DFT results

Ca2FeZnN (space group P4/mmm) / r²SCAN / volume: 18.5 Å³ per atom
Tl5Te2I (space group I4/mcm, no. 140) / r2SCAN+rVV10 / volume: 34.3 Å³ per atom
InZrBr5 (space group C2/c, no. 15) / r2SCAN+rVV10 / volume: 32.2 Å³ per atom
Li6Np2O7 (space group P-1, no. 2) / r2SCAN+U / volume: 12.3 Å³ per atom